Simulation summary

| compound | theory | remark | E_seg relative to the most stable bulk Cu site (negative = bound) [eV] |
|---|---|---|---|
| diffusion of Mn along the Σ11 (113)[1-10] symmetric tilt GB in fcc Cu | PBEsol | the same calculation in r2SCAN missed its lab check | -0.07 |